Calculated properties

Within harmonic transition-state theory on RPBE//rev-vdW-DF2, the reaction Ru(chd)* → Ru(cyclo[CH2CHCHCHCHCH])* + H* on Ru(0001) (chd: 1,3-cyclohexadiene) (remark: the barrier may be too low, as DFT didn't follow the whole path) is found to have a log10(k1/s⁻¹), forward step, T = 200 °C of 8.1, a log10(k1/s⁻¹), forward step, T = 300 °C of 9.0, a log10(k1/s⁻¹), forward step, T = 400 °C of 9.7 and a log10 of the backward rate constant in site⁻¹ s⁻¹ at 300 °C and unit coverages of 10.6.